First-principles data

MACE-MPA-0 (machine-learned potential) predicts that Ti<sub>6</sub>Co<sub>5</sub>Ni in Immm (remark: without LO-TO splitting) has a top optical phonon of 293 cm-1.